Benchmark for β-Ca

Lattice constant a. Calculations give 4.323 Å with PBEsol, 4.43 Å with r²SCAN and 4.385 Å with PBE. Measurements give 4.48 Å (γ, bcc) and 4.477 Å (bcc, high-temperature form, stable above 428 C).

Density. Calculations give 1.578 g/cm³ with PBE, 1.55 g/cm³ with r2SCAN+rVV10, 1.54 g/cm³ with r²SCAN and 1.648 g/cm³ with PBEsol. In the lab it is 1.483 g/cm³ (bcc, 773 K, X-ray) and 1.52 g/cm³ (bcc, 753 K).